hexagonal HfZr (space group P-6m2) was studied in DFT (LDA), where its shear elastic modulus equals 42 GPa and its Young's modulus E equals 113 GPa.
tetragonal Cu15La16NaSb32 (space group I-42m) was studied in r2SCAN+rVV10, where its shear elastic modulus equals 31 GPa and its Young's modulus E equals 82 GPa.
Within r2SCAN+rVV10, cubic Hg12Mg3S16Ti (space group I-43m) is found to have a shear elastic modulus of 12 GPa and a Young's modulus E of 35 GPa.
Within DFT (r2SCAN), K3Tl(TeO3)2 (space group P-3) is found to have a shear elastic modulus of 14 GPa and a Young's modulus E of 36 GPa.
Within r2SCAN+rVV10, rhombohedral La2PS (space group R-3m) is found to have a shear elastic modulus of 47 GPa and a Young's modulus E of 119 GPa.
Within DFT-PBEsol, monoclinic Ba3GaZn2 (space group C2/c) is found to have a shear elastic modulus of 13 GPa and a Young's modulus E of 33 GPa.
tetragonal Al3As4Ga (space group I-42m) was studied in r2SCAN+rVV10, where its shear elastic modulus equals 45 GPa and its Young's modulus E equals 113 GPa.
tetragonal BiGa2Te (space group P4/mmm) was studied in DFT-PBEsol, where its shear elastic modulus equals 21 GPa and its Young's modulus E equals 57 GPa.
tetragonal BiGdSr (space group I4/mmm) was studied in DFT (LDA), where its shear elastic modulus equals 25 GPa and its Young's modulus E equals 62 GPa.
Within r2SCAN+U, monoclinic Cd2NiO6Te (space group P2_1/c) is found to have a shear elastic modulus of 68 GPa and a Young's modulus E of 180 GPa.
Within DFT (r2SCAN), tetragonal Cu3Ti (space group P4/nmm) is found to have a shear elastic modulus of 51 GPa and a Young's modulus E of 138 GPa.
cubic O8Ra6V (space group Fm-3m) was studied in DFT (r2SCAN), where its shear elastic modulus equals 35 GPa and its Young's modulus E equals 90 GPa.
hexagonal B6Hf2Y (space group P6/mmm) was studied in DFT (r2SCAN), where its shear elastic modulus equals 221 GPa and its Young's modulus E equals 499 GPa.
tetragonal Ag2MgSiTe4 (space group I-42m) was studied in DFT (r2SCAN), where its shear elastic modulus equals 14 GPa and its Young's modulus E equals 39 GPa.
Within r2SCAN+rVV10, orthorhombic NaPdRbSb2 (space group Cmcm) is found to have a shear elastic modulus of 15 GPa and a Young's modulus E of 39 GPa.
Within DFT (r2SCAN), tetragonal C4Nb4Ti (space group I4/m) is found to have a shear elastic modulus of 152 GPa and a Young's modulus E of 375 GPa.
SrTl2 (space group P63/mmc) was studied in DFT (r2SCAN), where its shear elastic modulus equals 21 GPa and its Young's modulus E equals 52 GPa.
When BaO (Fm-3m) is measured, the shear modulus is 36.7 GPa. rock-salt BaO (space group Fm-3m) was studied in DFT (r2SCAN), where its shear elastic modulus equals 37 GPa and its Young's modulus E equals 96 GPa.
hexagonal Bi3La5 (space group P6_3/mcm) was studied in DFT (r2SCAN), where its shear elastic modulus equals 27 GPa and its Young's modulus E equals 70 GPa.
orthorhombic AlN2Sc (space group Pna2_1) was studied in DFT (r2SCAN), where its shear elastic modulus equals 67 GPa and its Young's modulus E equals 177 GPa.
Within DFT (r2SCAN), trigonal CScTa (space group P-3m1) is found to have a shear elastic modulus of 56 GPa and a Young's modulus E of 148 GPa.
Within r2SCAN+rVV10, triclinic As8Hg7P8W (space group P1) is found to have a shear elastic modulus of 19 GPa and a Young's modulus E of 50 GPa.
rhombohedral N2O3Zr8 (space group R-3m) was studied in DFT (r2SCAN), where its shear elastic modulus equals 56 GPa and its Young's modulus E equals 152 GPa.
Within DFT (r2SCAN), rhombohedral B2CTh (space group R-3m) is found to have a shear elastic modulus of 131 GPa and a Young's modulus E of 318 GPa.